DFT results

dissociation of adsorbed cyclo[C(CH2CH3)(O)CHCHCHCH] into adsorbed EtCp and adsorbed O on the Ru(10-15) surface; harmonic transition-state theory on optB88-vdW//rev-vdW-DF2 (remark: the same calculation in rev-vdW-DF2 missed its lab check on barriers); decadic logarithm of the forward rate coefficient in s⁻¹ at 200 °C 11.7; decadic logarithm of the forward rate coefficient in s⁻¹ at 300 °C 11.9; decadic logarithm of the forward rate coefficient in s⁻¹ at 400 °C 12.1; log₁₀(k_−1/s⁻¹), reverse step, per site with θ = 1 for each reacting adsorbate, T = 300 °C -1.2